First-principles data

Cd2Hg2Te3S in P1, no. 1
functional: r2SCAN
mixing energy relative to CdHgS2 and CdHgTe2 in the I-42d structure: 15.38 meV per atom